## hexagonal Mg2Ti3O8 (P63mc), substitutional fluorine impurity at the oxygen site, crystallographic site 6c, frac. coords. [0.16, 0.84, 0.27]
r²SCAN with HSE06 band edges results
remark: further charges may be stable
no. of unpaired electrons for defect charge +1: 0.00
no. of unpaired electrons for defect charge 0: 1

## orthorhombic CaIn2S4 (Cccm), indium antisite on the sulfur site, crystallographic site 8l, atomic coordinates 0.21, 0.93, 0
r²SCAN with HSE06 band edges results
remark: further charges may be stable
no. of unpaired electrons for defect charge +3: 0.00
no. of unpaired electrons for defect charge +1: 0.00
no. of unpaired electrons for defect charge 0: 1
no. of unpaired electrons for defect charge -1: 0.00
no. of unpaired electrons for defect charge -3: 0.00

## monoclinic ZnP2S6 (C2/c), substitutional arsenic impurity at the sulfur site, 8f lattice site located at 0.15, 0.44, 0.58
r²SCAN with HSE06 band edges results
no. of unpaired electrons for defect charge +1: 0.00
no. of unpaired electrons for defect charge 0: 1
no. of unpaired electrons for defect charge -1: 0.00

## chalcopyrite ZnSiAs2, substitutional phosphorus impurity at the silicon site
r²SCAN with HSE06 band edges results
no. of unpaired electrons for defect charge +1: 0.00
no. of unpaired electrons for defect charge 0: 1
no. of unpaired electrons for defect charge -1: 0.00